First-principles data

formula; symmetry; method; result
V8Rh; I4/mmm; r2SCAN; N(EF) 1.14 per eV per atom
RbCr2PaO8; C2/m; r2SCAN; "hole effective mass along the b axis 1.4 m0; hole effective mass perpendicular to the bc plane 2.2 m0; mh* (∥ c) 32 m0"
SrZnIn; Pnma; r2SCAN; "450 nm reflectance 52 %; 550 nm reflectance 61 %; 633 nm reflectance 61 %; 650 nm reflectance 60 %"
Sr4Pt3P; Pmm2; r2SCAN; "elastic shear modulus 25.9 GPa; elastic modulus (E) 66.4 GPa; Poisson's ratio 0.28; density ρ 7.48 g/cm³; bulk modulus (K) 50.4 GPa; elastic anisotropy index Aᵁ 0.26"
Rb3TaF7; Cm; r2SCAN; "Ta spin moment magnitude (with SOC) 0.40 μ_B; total spin magnetization with SOC 0.98 μB per formula unit"
CoNiRhPt; I-4m2; r2SCAN; "m(Co) 2.29 μ_B; m(Ni) 0.98 μ_B; m(Rh) 0.95 μ_B; m(Pt) 0.47 μ_B"
Pt(SO4)2 (platinum(IV) sulfate); C2/m; r²SCAN+rVV10 shifted to the HSE06 gap; "long-wavelength index of refraction 1.93; optical permittivity ε_opt 3.74; n(589 nm) 2.00; birefringence in the long-wavelength limit 0.399; birefringence (λ = 589 nm) 0.455; Abbe's number 19"
Y6MgSe8; Fm-3m; r²SCAN+rVV10; "Re εr at 633 nm wavelength -0.23; imaginary part of the dielectric function at 633 nm 2.0"
Au2PtIn; I-4m2; r2SCAN; "C_abs/V of a small sphere in water (400–700 nm) 18 μm²/μm³; C_abs/V of a small sphere in water (700–1350 nm) 5.6 μm²/μm³"
Nb3W2Mo3; Immm; r2SCAN; bandgap calculated with spin–orbit coupling (SOC) 0.00 eV
Na2PdCr2O8; P-1; r²SCAN shifted to the HSE06 gap; "theoretical blueshift of the absorption onset from the bandgap 0.26 eV; energy at which direct absorption first reaches 10 per micrometre 3.31 eV; direct absorption coefficient at 589 nm 0.00 per μm; η_max of an ideal 0.5 μm thick solar cell (direct transitions only) 8.4 %"
Rb4InAsCl12; P4/mmm; r²SCAN+SOC; "VB spin splitting 0.00 meV; linear spin-splitting coefficient for holes 0.00 eV Å; conduction band spin-splitting energy 0.00 meV; spin-splitting strength α in the conduction band 0.00 eV Å"
Cs3LaAc2S6; C2/m; r²SCAN+rVV10 shifted to the HSE06 gap; "long-wavelength index of refraction 2.09; optical permittivity ε_opt 4.37; n(589 nm) 2.18; birefringence in the long-wavelength limit 0.068; birefringence (λ = 589 nm) 0.084; Abbe's number 16"
Ce2SbO2; I4/mmm; r2SCAN; "Vzz(Sb) -15.8 ×10²¹ V/m²; EFG asymmetry (Sb) 0.90; absolute value of eQV_zz/h at the antimony nucleus 207 MHz; frequency of the uppermost Sb NQR line 55.6 MHz; Vzz(O) 0.45 ×10²¹ V/m²; EFG asymmetry (O) 0.48"
WMoNiB2; Imm2; r2SCAN; "imaginary dielectric function ε2 (interband only) at 3 eV 17; imaginary dielectric function ε2 (interband only) at 5 eV 13"
Y2Sc5Ni2; Cmce; r2SCAN; "Y 4d orbital occupancy per atom 2.2; DOS-weighted average of E − EF over occupied Y 4d states -0.87 eV; Sc 3d orbital occupancy per atom 1.8; DOS-weighted average of E − EF over occupied Sc 3d states -1.34 eV; Ni 3d orbital occupancy per atom 8.9; DOS-weighted average of E − EF over occupied Ni 3d states -2.26 eV"